[PBE0-D3(BJ)//ωB97X-D3(BJ)] gas-phase dissociative electron attachment e⁻ + PHEt → PEt + H⁻ (remark: not checked against measurements): thermochemical threshold at 0 K = 2.55 eV
[ωB97M-V//ωB97X-D3(BJ)] gas-phase dissociation Hf(MeCp)Me(OMe)⁺ → HfMe(OMe)⁺ + MeCp (remark: not checked against measurements): dissociation energy at 0 K = 4.94 eV